DFT results

[r2SCAN] Mn4Pd5In in Pmmm: states at the Fermi level per eV per atom of its element (Mn 3d) = 0.095, states at the Fermi level per eV per atom of its element (Pd 4d) = 0.13, states at the Fermi level per eV per atom of its element (In 5s) = 0.033, states at the Fermi level per eV per atom of its element (In 5p) = 0.39
[r2SCAN] Sc2MgPt3 in P4/mmm: states at the Fermi level per eV per atom of its element (Sc 3d) = 0.45, states at the Fermi level per eV per atom of its element (Pt 5d) = 0.23
[r2SCAN] Y2RuPd in P4/mmm: states at the Fermi level per eV per atom of its element (Y 4d) = 0.40, states at the Fermi level per eV per atom of its element (Ru 4d) = 0.43, states at the Fermi level per eV per atom of its element (Pd 4d) = 0.20
[r2SCAN] HfPd2Cu in P4/mmm: states at the Fermi level per eV per atom of its element (Hf 5d) = 0.43, states at the Fermi level per eV per atom of its element (Pd 4d) = 0.10, states at the Fermi level per eV per atom of its element (Cu 3d) = 0.040